Simulation summary

We ran PET-OMat-S (machine-learned potential) on the (110) surface of Heusler ZrCo2Sn (Fm-3m) (4.4 Å film) and found that its surface energy is 1.38 J/m².